Relaxed structures from a DFT study of these cases:
- tetrakis(dimethylamido)hafnium adsorbed on a full inhibitor layer of aniline (bound by aniline → C6H6N* + ½ H2; 4.0 per nm²) on Ru(0001), with a quarter layer of O in hcp hollows (2×2)
- the reaction Hf(NMe2)4 → C8H23HfN4* + H* (by C-H scission, on the surface's metal atoms; Hf(NMe2)4 = tetrakis(dimethylamido)hafnium) at a full inhibitor layer of aniline (bound by aniline → C6H6N* + ½ H2; 4.0 per nm²) on Ru(0001), with a quarter layer of O in hcp hollows (2×2)
- the reaction [C6H5N]H* + Hf(NMe2)4 → [C6H5N]Hf(NMe2)3* + HNMe2 (Hf(NMe2)4 = tetrakis(dimethylamido)hafnium) at a full inhibitor layer of aniline (bound by aniline → C6H6N* + ½ H2; 4.0 per nm²) on Ru(0001), with a quarter layer of O in hcp hollows (2×2)
- tetrakis(dimethylamido)hafnium adsorbed on a full inhibitor layer of aniline (bound by aniline → C6H6N* + ½ H2; 4.0 per nm²), less one molecule per cell, on Ru(0001), with a quarter layer of O in hcp hollows (2×2)
- the reaction Hf(NMe2)4 → C8H23HfN4* + H* (by C-H scission, on the surface's metal atoms; Hf(NMe2)4 = tetrakis(dimethylamido)hafnium) at a full inhibitor layer of aniline (bound by aniline → C6H6N* + ½ H2; 4.0 per nm²), less one molecule per cell, on Ru(0001), with a quarter layer of O in hcp hollows (2×2)
- the reaction [C6H5N]* + Hf(NMe2)4 → NMe2* + [C6H5N]Hf(NMe2)3 (Hf(NMe2)4 = tetrakis(dimethylamido)hafnium) at a full inhibitor layer of aniline (bound by aniline → C6H6N* + ½ H2; 4.0 per nm²), less one molecule per cell, on Ru(0001), with a quarter layer of O in hcp hollows (2×2)

They can include metastable forms and reference structures, such as a clean host or a free molecule. Learned potentials proposed many of the starting structures, and made any amorphous part.

A slab (C50H66HfN11O7Ru112), relaxed in r2SCAN+rVV10 with the first 56 atoms held:
247
Lattice="14.2712 0 0 -7.1356 12.3592 0 0 0 32.5" pbc="T T F"
Ru 4.077 0.589 6
Ru 11.213 0.589 6
Ru -0.51 1.471 6
Ru 6.626 1.471 6
Ru 2.039 2.354 6
Ru 9.174 2.354 6
Ru 4.587 3.237 6
Ru 11.723 3.237 6
Ru 0 4.12 6
Ru 7.136 4.12 6
Ru 2.548 5.003 6
Ru 9.684 5.003 6
Ru -2.039 5.885 6
Ru 5.097 5.885 6
Ru 0.51 6.768 6
Ru 7.645 6.768 6
Ru -4.078 7.651 6
Ru 3.058 7.651 6
Ru -1.529 8.534 6
Ru 5.607 8.534 6
Ru 1.019 9.417 6
Ru 8.155 9.417 6
Ru -3.568 10.299 6
Ru 3.568 10.299 6
Ru -1.019 11.182 6
Ru 6.116 11.182 6
Ru -5.606 12.065 6
Ru 1.529 12.065 6
Ru 5.606 0.294 8.126
Ru 12.742 0.294 8.126
Ru 1.019 1.177 8.126
Ru 8.155 1.177 8.126
Ru 3.568 2.06 8.126
Ru 10.703 2.06 8.126
Ru -1.019 2.943 8.126
Ru 6.116 2.943 8.126
Ru 1.529 3.826 8.126
Ru 8.665 3.826 8.126
Ru 4.078 4.708 8.126
Ru 11.213 4.708 8.126
Ru -0.51 5.591 8.126
Ru 6.626 5.591 8.126
Ru 2.039 6.474 8.126
Ru 9.174 6.474 8.126
Ru -2.549 7.357 8.126
Ru 4.587 7.357 8.126
Ru 0 8.239 8.126
Ru 7.136 8.239 8.126
Ru -4.587 9.122 8.126
Ru 2.548 9.122 8.126
Ru -2.039 10.005 8.126
Ru 5.097 10.005 8.126
Ru 0.51 10.888 8.126
Ru 7.645 10.888 8.126
Ru -4.077 11.771 8.126
Ru 3.058 11.771 8.126
Ru 4.09 0.586 10.22
Ru 11.202 0.612 10.24
Ru -0.511 1.508 10.243
Ru 9.177 2.35 10.235
Ru 0.01 4.121 10.246
Ru 9.66 4.983 10.246
Ru 5.098 5.886 10.221
Ru -4.073 7.644 10.234
Ru 1.028 9.405 10.234
Ru 3.577 10.265 10.233
Ru 6.126 11.175 10.232
Ru 6.634 1.439 10.264
Ru 2.062 2.381 10.285
Ru 4.57 3.225 10.262
Ru 11.731 3.197 10.269
Ru 7.153 4.153 10.272
Ru 2.538 4.978 10.264
Ru -2.028 5.911 10.25
Ru 7.626 6.745 10.256
Ru 0.506 6.787 10.252
Ru 3.068 7.669 10.266
Ru -1.52 8.502 10.276
Ru 5.584 8.552 10.265
Ru 8.174 9.448 10.272
Ru -3.587 10.277 10.253
Ru -1.002 11.201 10.263
Ru -5.614 12.041 10.257
Ru 1.506 12.07 10.254
Ru 12.751 0.296 12.249
Ru 5.717 0.27 12.348
Ru 8.115 1.099 12.344
Ru 1.017 1.159 12.299
Ru 6.135 2.925 12.3
Ru 4.074 4.725 12.277
Ru 11.23 4.718 12.294
Ru -0.496 5.588 12.267
Ru 2.058 6.487 12.339
Ru 9.174 6.479 12.257
Ru 4.58 7.386 12.323
Ru 7.124 8.242 12.309
Ru -2.024 10.027 12.294
Ru -4.062 11.774 12.264
Ru 3.058 11.755 12.285
Ru 10.799 2.022 12.414
Ru 3.552 2.136 12.416
Ru -1.097 2.871 12.405
Ru 8.629 3.926 12.381
Ru -2.44 7.335 12.422
Ru -0.056 8.165 12.389
Ru 2.612 9.12 12.405
Ru -4.62 9.217 12.395
Ru 5.054 9.979 12.418
Ru 7.755 10.875 12.444
Ru 0.476 10.977 12.358
Ru 1.644 3.796 12.464
Ru 6.709 5.579 12.459
O 4.128 0.532 13.539
O 9.144 2.311 13.496
O -0.016 4.163 13.544
O -4.102 7.619 13.524
O 0.978 9.435 13.532
O 5.028 5.907 13.593
O 6.132 11.255 13.566
N 3.532 10.41 13.692
H 10.417 4.51 13.959
H -2.815 9.766 14.044
H 0.329 1.693 14.067
N 12.013 2.308 14.139
H 5.554 3.318 14.122
N 7.797 4.872 14.132
N -1.203 7.597 14.13
H 6.516 8.707 14.077
N -5.454 10.157 14.141
N 2.685 3.01 14.158
H 12.295 1.445 14.599
H 3.298 3.67 14.632
H 8.383 5.573 14.581
H -0.967 6.711 14.576
N 2.056 6.812 14.63
H 2.777 7.532 14.63
H -4.866 10.855 14.593
C 11.241 4.529 14.74
H 1.176 7.316 14.709
C 1.063 1.317 14.822
C 6.396 3.001 14.794
C 7.316 8.369 14.799
C -2.029 9.77 14.842
H 9.619 0.016 15.124
C 2.209 2.076 15.086
C 11.849 3.311 15.088
C 7.43 3.906 15.07
C -1.327 8.589 15.108
C 8.383 9.23 15.089
C 3.527 10.493 15.079
H 5.442 1.169 15.329
H 4.593 8.658 15.34
H -3.603 6.497 15.379
H 6.165 6.682 15.415
H 6.866 12.132 15.496
C 6.221 1.872 15.592
H -2.688 11.669 15.57
C 0.622 0.347 15.726
C -3.111 5.573 15.665
C 6.976 7.347 15.683
C 2.947 11.596 15.724
H 0.248 5.149 15.757
C 2.249 5.955 15.757
C -2.101 10.785 15.792
C 4.121 9.488 15.853
H 4.307 6.497 15.955
C 8.199 3.722 16.226
C 2.91 1.833 16.272
C 1.2 5.197 16.274
C -0.694 8.45 16.349
C -5.201 9.067 16.3
C 12.336 3.151 16.392
C 3.495 5.926 16.38
H 3.798 2.416 16.487
H 8.999 4.419 16.45
H -4.369 9.722 16.531
H -0.149 7.538 16.576
C 7.035 1.658 16.694
H 12.809 2.213 16.668
C 1.326 0.118 16.899
C -2.606 5.408 16.947
C 7.679 7.173 16.866
C 8.002 2.607 17.023
C -1.468 10.637 17.018
C 2.974 11.679 17.109
C 2.472 0.869 17.165
C 8.718 8.052 17.176
C 4.14 9.578 17.235
H 6.924 0.76 17.286
C -2.044 4.184 17.31
C -0.763 9.467 17.29
C 1.396 4.467 17.439
C 3.681 5.191 17.544
H 7.416 6.367 17.54
H 9.662 0.18 17.594
H -6.151 11.724 17.598
H -2.678 6.21 17.672
H 0.58 3.871 17.828
H 4.613 8.792 17.814
H -1.545 11.416 17.768
H 8.636 2.462 17.89
C 3.567 10.676 17.872
H 4.655 5.187 18.021
H 3.03 0.702 18.08
C 2.624 4.474 18.09
H 9.27 7.935 18.102
H -0.263 9.34 18.244
H -1.696 4.039 18.327
H -0.528 6.541 18.747
H 11.482 1.775 18.854
H 2.762 3.895 18.995
H -2.592 7.953 19.018
H 3.587 10.752 18.953
H 9.691 5.061 19.092
H -0.442 2.382 19.606
H 8.164 4.342 19.621
H 8.395 6.1 19.701
C 8.897 5.131 19.85
C -0.591 6.382 19.834
C 11.165 1.983 19.888
H 10.126 2.323 19.857
H -0.107 5.423 20.042
C -2.593 7.673 20.083
N -1.958 6.392 20.311
H 0.014 7.166 20.316
H 11.188 1.026 20.431
H -3.631 7.657 20.429
N 12.004 2.975 20.525
C -0.89 2.537 20.603
H -2.074 8.484 20.619
H -0.796 1.585 21.146
H -0.275 3.273 21.133
N 9.435 5.007 21.19
Hf 11.448 4.803 21.26
H 7.656 4.318 22.095
C 8.413 5.108 22.205
H 7.883 6.071 22.154
N -2.232 4.872 23.203
H 8.856 5.018 23.198
H -1.761 6.915 23.256
H 11.732 2.812 23.484
C -1.758 6.042 23.912
C 12.064 3.691 24.044
H -0.732 5.904 24.285
H -1.196 3.483 24.424
H -2.39 6.269 24.783
H 11.405 3.802 24.918

A slab (C50H66HfN11O7Ru112), relaxed in r2SCAN+rVV10 with the first 56 atoms held:
247
Lattice="14.2712 0 0 -7.1356 12.3592 0 0 0 32.5" pbc="T T F"
Ru 4.077 0.589 6
Ru 11.213 0.589 6
Ru -0.51 1.471 6
Ru 6.626 1.471 6
Ru 2.039 2.354 6
Ru 9.174 2.354 6
Ru 4.587 3.237 6
Ru 11.723 3.237 6
Ru 0 4.12 6
Ru 7.136 4.12 6
Ru 2.548 5.003 6
Ru 9.684 5.003 6
Ru -2.039 5.885 6
Ru 5.097 5.885 6
Ru 0.51 6.768 6
Ru 7.645 6.768 6
Ru -4.078 7.651 6
Ru 3.058 7.651 6
Ru -1.529 8.534 6
Ru 5.607 8.534 6
Ru 1.019 9.417 6
Ru 8.155 9.417 6
Ru -3.568 10.299 6
Ru 3.568 10.299 6
Ru -1.019 11.182 6
Ru 6.116 11.182 6
Ru -5.606 12.065 6
Ru 1.529 12.065 6
Ru 5.606 0.294 8.126
Ru 12.742 0.294 8.126
Ru 1.019 1.177 8.126
Ru 8.155 1.177 8.126
Ru 3.568 2.06 8.126
Ru 10.703 2.06 8.126
Ru -1.019 2.943 8.126
Ru 6.116 2.943 8.126
Ru 1.529 3.826 8.126
Ru 8.665 3.826 8.126
Ru 4.078 4.708 8.126
Ru 11.213 4.708 8.126
Ru -0.51 5.591 8.126
Ru 6.626 5.591 8.126
Ru 2.039 6.474 8.126
Ru 9.174 6.474 8.126
Ru -2.549 7.357 8.126
Ru 4.587 7.357 8.126
Ru 0 8.239 8.126
Ru 7.136 8.239 8.126
Ru -4.587 9.122 8.126
Ru 2.548 9.122 8.126
Ru -2.039 10.005 8.126
Ru 5.097 10.005 8.126
Ru 0.51 10.888 8.126
Ru 7.645 10.888 8.126
Ru -4.077 11.771 8.126
Ru 3.058 11.771 8.126
Ru 4.089 0.587 10.22
Ru 11.202 0.611 10.24
Ru -0.511 1.508 10.243
Ru 9.177 2.35 10.235
Ru 0.01 4.121 10.245
Ru 9.659 4.984 10.246
Ru 5.098 5.886 10.22
Ru -4.072 7.644 10.234
Ru 1.029 9.405 10.234
Ru 3.577 10.265 10.233
Ru 6.126 11.175 10.232
Ru 6.634 1.439 10.264
Ru 2.061 2.382 10.285
Ru 4.57 3.226 10.262
Ru 11.731 3.196 10.269
Ru 7.153 4.153 10.272
Ru 2.538 4.978 10.263
Ru -2.028 5.911 10.25
Ru 7.626 6.745 10.256
Ru 0.505 6.787 10.251
Ru 3.068 7.669 10.265
Ru -1.52 8.501 10.275
Ru 5.584 8.553 10.265
Ru 8.174 9.448 10.272
Ru -3.587 10.277 10.252
Ru -1.002 11.202 10.262
Ru -5.613 12.041 10.257
Ru 1.506 12.07 10.255
Ru 12.752 0.295 12.249
Ru 5.717 0.27 12.348
Ru 8.115 1.099 12.344
Ru 1.018 1.158 12.299
Ru 6.136 2.926 12.301
Ru 4.075 4.726 12.276
Ru 11.23 4.718 12.293
Ru -0.496 5.589 12.267
Ru 2.059 6.487 12.339
Ru 9.174 6.479 12.257
Ru 4.58 7.386 12.323
Ru 7.124 8.242 12.308
Ru -2.024 10.027 12.293
Ru -4.062 11.773 12.264
Ru 3.058 11.756 12.286
Ru 10.799 2.021 12.414
Ru 3.553 2.136 12.415
Ru -1.097 2.87 12.404
Ru 8.629 3.926 12.38
Ru -2.44 7.335 12.422
Ru -0.055 8.165 12.389
Ru 2.611 9.12 12.403
Ru -4.619 9.217 12.394
Ru 5.054 9.979 12.421
Ru 7.754 10.875 12.445
Ru 0.476 10.977 12.358
Ru 1.644 3.796 12.463
Ru 6.709 5.58 12.459
O 4.127 0.531 13.539
O 9.143 2.312 13.496
O -0.017 4.162 13.543
O -4.102 7.618 13.524
O 0.978 9.434 13.532
O 5.027 5.908 13.594
O 6.132 11.256 13.568
N 3.53 10.408 13.692
H 10.416 4.51 13.957
H -2.809 9.769 14.048
H 0.334 1.686 14.069
N 12.014 2.309 14.137
H 5.549 3.324 14.113
N 7.797 4.871 14.13
N -1.202 7.595 14.13
H 6.519 8.705 14.081
N -5.453 10.154 14.141
N 2.685 3.013 14.156
H 12.297 1.446 14.597
H 3.298 3.676 14.628
H 8.383 5.571 14.582
H -0.965 6.709 14.574
N 2.063 6.814 14.63
H 2.789 7.529 14.629
H -4.864 10.852 14.592
C 11.238 4.529 14.739
H 1.186 7.324 14.709
C 1.071 1.314 14.824
C 6.389 3.003 14.786
C 7.318 8.368 14.803
C -2.026 9.768 14.849
C 2.211 2.082 15.087
C 11.849 3.312 15.087
C 7.425 3.905 15.067
C -1.326 8.585 15.11
C 8.386 9.227 15.09
C 3.497 10.474 15.08
H 2.376 12.311 15.13
H 5.425 1.175 15.319
H 4.632 8.681 15.338
H -3.608 6.496 15.378
H 6.166 6.681 15.421
H 6.886 12.12 15.498
C 6.206 1.875 15.584
H -2.683 11.665 15.582
C 0.637 0.342 15.728
H 0.26 5.131 15.737
C -3.115 5.573 15.663
C 6.979 7.345 15.687
C 2.857 11.542 15.729
C 2.251 5.96 15.761
C -2.097 10.78 15.801
C 4.115 9.483 15.853
H 4.299 6.529 15.984
C 8.19 3.717 16.225
C 2.912 1.848 16.275
C 1.205 5.192 16.267
C -5.194 9.062 16.299
C 12.337 3.153 16.39
C 3.49 5.946 16.399
C -0.694 8.441 16.352
H 3.793 2.44 16.491
H 8.992 4.411 16.452
H -4.36 9.715 16.527
H -0.151 7.528 16.576
C 7.015 1.659 16.689
H 12.811 2.216 16.667
C 1.344 0.118 16.901
C -2.608 5.409 16.945
C 7.686 7.169 16.867
C 7.985 2.603 17.021
C -1.464 10.628 17.027
C 2.842 11.598 17.115
C 2.482 0.881 17.168
C 8.727 8.046 17.174
C 4.095 9.548 17.236
H 6.897 0.762 17.282
C -2.044 4.186 17.307
C -0.762 9.455 17.296
C 1.394 4.469 17.437
H 7.426 6.361 17.541
H 9.479 0.069 17.603
C 3.67 5.216 17.566
H -6.127 11.721 17.6
H -2.679 6.211 17.67
H 0.58 3.865 17.818
H 4.587 8.772 17.813
H -1.541 11.404 17.779
H 8.615 2.456 17.891
C 3.458 10.608 17.876
H 3.039 0.72 18.085
C 2.613 4.491 18.103
H 4.638 5.224 18.055
H 9.284 7.927 18.098
H -0.263 9.325 18.249
H -1.697 4.041 18.324
H 11.256 1.811 18.765
H -0.512 6.487 18.78
H 2.747 3.919 19.013
H -2.558 7.921 19.042
H 3.446 10.664 18.959
H 9.666 5.044 19.099
H -0.613 2.283 19.464
H 8.112 4.386 19.629
H 8.407 6.136 19.692
C 10.993 1.98 19.821
H 9.965 2.351 19.857
C 8.871 5.151 19.853
C -0.59 6.311 19.864
H -0.124 5.341 20.063
C -2.577 7.628 20.104
H 11.011 0.999 20.319
N -1.963 6.335 20.324
H 0.02 7.077 20.366
H -3.618 7.622 20.436
C -1.021 2.425 20.48
N 11.89 2.918 20.463
H -2.052 8.424 20.656
H 13.323 1.453 20.99
H -0.359 3.12 21.01
Hf 11.406 4.748 21.244
N 9.402 5.021 21.197
H 7.599 4.405 22.111
H 7.886 6.15 22.142
C 8.383 5.171 22.209
N -2.235 4.759 23.175
H 8.823 5.081 23.203
H -1.617 6.761 23.251
H 11.584 2.722 23.432
C -1.659 5.878 23.891
C 11.996 3.564 23.996
H -0.636 5.657 24.232
H -1.271 3.276 24.342
H -2.248 6.133 24.785
H 11.372 3.707 24.89

A slab (C50H66HfN11O7Ru112), relaxed in r2SCAN+rVV10 with the first 56 atoms held:
247
Lattice="14.2712 0 0 -7.1356 12.3592 0 0 0 32.5" pbc="T T F"
Ru 4.077 0.589 6
Ru 11.213 0.589 6
Ru -0.51 1.471 6
Ru 6.626 1.471 6
Ru 2.039 2.354 6
Ru 9.174 2.354 6
Ru 4.587 3.237 6
Ru 11.723 3.237 6
Ru 0 4.12 6
Ru 7.136 4.12 6
Ru 2.548 5.003 6
Ru 9.684 5.003 6
Ru -2.039 5.885 6
Ru 5.097 5.885 6
Ru 0.51 6.768 6
Ru 7.645 6.768 6
Ru -4.078 7.651 6
Ru 3.058 7.651 6
Ru -1.529 8.534 6
Ru 5.607 8.534 6
Ru 1.019 9.417 6
Ru 8.155 9.417 6
Ru -3.568 10.299 6
Ru 3.568 10.299 6
Ru -1.019 11.182 6
Ru 6.116 11.182 6
Ru -5.606 12.065 6
Ru 1.529 12.065 6
Ru 5.606 0.294 8.126
Ru 12.742 0.294 8.126
Ru 1.019 1.177 8.126
Ru 8.155 1.177 8.126
Ru 3.568 2.06 8.126
Ru 10.703 2.06 8.126
Ru -1.019 2.943 8.126
Ru 6.116 2.943 8.126
Ru 1.529 3.826 8.126
Ru 8.665 3.826 8.126
Ru 4.078 4.708 8.126
Ru 11.213 4.708 8.126
Ru -0.51 5.591 8.126
Ru 6.626 5.591 8.126
Ru 2.039 6.474 8.126
Ru 9.174 6.474 8.126
Ru -2.549 7.357 8.126
Ru 4.587 7.357 8.126
Ru 0 8.239 8.126
Ru 7.136 8.239 8.126
Ru -4.587 9.122 8.126
Ru 2.548 9.122 8.126
Ru -2.039 10.005 8.126
Ru 5.097 10.005 8.126
Ru 0.51 10.888 8.126
Ru 7.645 10.888 8.126
Ru -4.077 11.771 8.126
Ru 3.058 11.771 8.126
Ru 4.087 0.593 10.22
Ru -0.514 1.513 10.245
Ru 9.185 2.348 10.248
Ru 0.008 4.125 10.235
Ru 9.659 4.976 10.249
Ru -2.033 5.91 10.247
Ru 5.099 5.89 10.223
Ru -4.072 7.64 10.231
Ru 1.03 9.4 10.249
Ru -3.59 10.271 10.247
Ru 3.576 10.261 10.232
Ru 6.13 11.177 10.232
Ru -5.607 12.04 10.249
Ru 1.509 12.073 10.241
Ru 11.209 0.614 10.251
Ru 6.639 1.439 10.255
Ru 2.067 2.385 10.276
Ru 4.564 3.222 10.256
Ru 11.735 3.194 10.275
Ru 7.157 4.154 10.265
Ru 2.536 4.982 10.262
Ru 7.635 6.744 10.251
Ru 0.51 6.795 10.258
Ru 3.066 7.677 10.278
Ru -1.518 8.493 10.273
Ru 5.583 8.546 10.26
Ru 8.181 9.441 10.268
Ru -1.002 11.205 10.25
Ru 12.768 0.306 12.256
Ru 8.145 1.125 12.343
Ru 1.014 1.167 12.279
Ru 6.121 2.928 12.269
Ru 4.069 4.714 12.267
Ru 11.224 4.718 12.286
Ru -0.505 5.595 12.256
Ru 2.062 6.49 12.348
Ru 9.177 6.471 12.261
Ru 4.577 7.39 12.329
Ru 7.13 8.235 12.305
Ru -2.046 10.016 12.276
Ru 0.503 10.947 12.337
Ru 3.071 11.741 12.288
Ru -4.041 11.771 12.253
Ru 5.68 0.293 12.36
Ru 10.815 2.018 12.443
Ru -1.073 2.89 12.425
Ru 1.635 3.794 12.44
Ru 8.616 3.901 12.402
Ru 6.725 5.571 12.432
Ru -2.447 7.337 12.421
Ru -0.062 8.176 12.418
Ru -4.605 9.203 12.41
Ru 5.072 9.984 12.393
Ru 7.771 10.864 12.421
Ru 3.544 2.127 12.454
Ru 2.635 9.116 12.456
H 7.084 0.001 13.496
O 9.167 2.319 13.546
O -4.099 7.599 13.542
O 6.169 11.255 13.55
O 4.103 0.534 13.588
O 0.007 4.197 13.571
O 5.061 5.894 13.554
O 0.992 9.415 13.571
N 3.581 10.416 13.721
H 1.558 0.51 13.992
H 10.414 4.498 13.989
H 6.454 8.679 14.002
H -1.314 10.405 13.983
N 12.082 2.338 14.148
H 5.476 3.287 14.067
N -5.46 10.133 14.128
N 2.624 3.016 14.184
N 7.748 4.835 14.157
N -1.249 7.647 14.172
H 12.499 1.513 14.574
H 3.18 3.742 14.628
H 8.363 5.534 14.569
H 1.105 5.573 14.593
H -1.119 6.733 14.604
H -4.808 10.771 14.581
N 1.648 6.441 14.669
H 0.97 7.202 14.661
C 7.251 8.371 14.757
C 1.296 1.098 14.907
C 11.112 4.455 14.868
C -1.805 9.923 14.868
H 8.652 0.055 14.988
C 6.1 3.23 14.988
H 10.92 0.275 15.103
C 11.835 3.285 15.137
C 8.288 9.261 15.079
C 3.893 10.496 15.069
C 1.941 2.31 15.181
C 7.201 4.081 15.18
C -1.607 8.564 15.154
H 4.074 5.446 15.258
H 4.103 8.384 15.326
H 6.01 6.772 15.431
H 10.326 6.3 15.625
H 1.107 10.347 15.646
H 7.275 11.812 15.643
H -2.341 11.857 15.583
C 6.83 7.429 15.694
C 4.007 11.751 15.692
H 4.671 1.902 15.846
C 4.18 9.348 15.817
C 0.629 0.387 15.9
C 8.201 0.456 15.895
C 10.88 5.396 15.865
C 2.314 6.45 15.945
C -2.206 10.815 15.858
H 8.063 1.531 15.959
C 5.544 2.518 16.04
C 3.543 5.828 16.121
C 12.332 3.095 16.433
C 8.843 9.214 16.361
C 1.894 2.79 16.5
C 7.738 4.173 16.477
C -1.773 8.146 16.483
H 12.937 2.221 16.637
H 8.592 4.814 16.646
H -4.641 9.911 16.612
H 2.377 3.73 16.742
H -1.594 7.108 16.727
C 1 10.611 16.7
H 0.736 7.552 16.9
N 0.714 12.046 16.857
C 1.683 7.041 17.041
C 7.416 7.366 16.951
C 4.421 11.844 17.013
C 4.59 9.45 17.136
H 0.193 10.032 17.144
C 0.617 0.861 17.207
C -2.932 5.171 17.16
C -2.4 10.374 17.164
H 1.928 10.383 17.23
C 6.061 2.657 17.331
C 8.414 8.278 17.286
C -2.198 4.02 17.433
C 4.11 5.748 17.389
H 11.668 0.464 17.465
C 1.253 2.066 17.495
C 7.153 3.507 17.536
H 5.066 5.249 17.505
C -2.172 9.032 17.467
H 7.068 6.64 17.675
H 4.83 8.549 17.685
C 4.72 10.698 17.743
H -3.143 5.893 17.941
H -2.745 11.052 17.933
H 0.113 0.296 17.982
H 3.984 0.831 18.079
H 9.689 1.426 18.086
H 5.517 2.271 18.187
C 2.251 6.957 18.305
H 8.862 8.262 18.274
H -1.817 3.841 18.433
H 1.243 2.458 18.507
H 7.535 3.66 18.537
C 3.461 6.295 18.488
H -2.314 8.669 18.479
H 5.058 10.773 18.77
Hf 7.138 0.34 18.882
H 9.751 3.009 18.851
C 9.641 1.935 19.054
H 1.743 7.408 19.15
C 3.972 0.771 19.17
H -3.894 12.354 19.443
H 3.58 1.728 19.543
H 3.903 6.229 19.476
H 10.517 1.612 19.637
H 0.019 9.013 19.572
H 2.397 9.894 19.63
N 5.284 0.485 19.718
N 8.399 1.642 19.745
N 0.621 11.026 19.829
H 2.639 11.615 19.922
H -1.272 10.144 19.999
C -0.223 9.903 20.172
C 2.005 10.764 20.175
H 8.368 3.421 20.878
C 8.308 2.33 21.011
C 5.206 0.317 21.161
H -0.102 9.629 21.231
H 2.114 10.561 21.251
H -2.626 11.869 21.43
H 7.363 2.107 21.509
H 6.183 0.059 21.577
H 4.853 1.233 21.656
H 9.127 2.041 21.685
